DFT results

PBE+D3(BJ) predicts that W2Mo2S7Se [Cm] has a volume per atom of 18 A^3/atom.
DFT-PBEsol predicts that Cr3Hf2ZrN6 [Amm2] (+1.5% shear strain between [010] and [100]) has an average nearest-neighbour interatomic distance of 2.080 angstrom, a shortest bond length from Cr to its first coordination sphere of 1.972 angstrom and a longest center-to-vertex distance in the Cr coordination polyhedron of 2.221 angstrom.
DFT-PBE predicts that Ge1 N8 Si2 Sn3 [Pm, #6] (under biaxial strain of -0.8% in the (010) plane) has a ΔE vs. the undeformed cell of 1.949 meV/atom and an average in-plane stress (tensile positive) of -2.620 GPa.
SevenNet-l3i5 (machine-learned potential) predicts that N3 Ta1 W2 [P-6m2, #187] has an E_form of -0.4 eV atom⁻¹.
HSE06@PBE predicts that ordered Ge0.3Si0.7 [Cm, #8] (uniaxial strain ∥ [010]: -2.4%, transverse dimensions constant) has a theoretical minimum direct band gap of 1.109 eV.
DFT-PBEsol gives wurtzite beryllium monosulfide an energy relative to zinc blende of 5.75 meV/atom.
DFT-PBEsol predicts that Cd3 Mg1 Se3 Te1 [P3m1, #156] (uniaxial strain ∥ [11-20]: +1.5%, transverse dimensions constant) has an electron band mass of 0.08 m_0.
rVV10 predicts that Pt1 Se4 Sn1 [P-3m1, #164] has a volume per atom of 24 A^3/atom.
DFT-PBEsol predicts that Co1 Hf1 Ni1 Si2 [P42/mmc, #131] has a DOS within ~0.4 eV of EF of 0.647 states/eV per atom, a spin polarisation near the Fermi level of 1.00 %, a highest spin moment of any atom of 0.244 μ_B and an E − E(P4/nmm ordering) of 20.84 meV/atom.
DFT-PBE predicts that hexagonal gallium mononitride (under biaxial strain of +2% in the (0001) plane) has a total (electronic + ionic) dielectric constant of 12. In the lab, unstrained GaN (2H, P63mc) shows a static permittivity of 8.9.
AM05 gives B1 N2 Na3 [P21/c, #14] (under biaxial strain of +1.6% in the (100) plane) a hole effective mass mh* harmonically averaged over directions of 3.768 m_0.
DFT-PBEsol predicts that As2 C1 Ca3 Ti1 [P-6m2, #187] has a magnetic moment per atom of 0.2 μ_B/atom.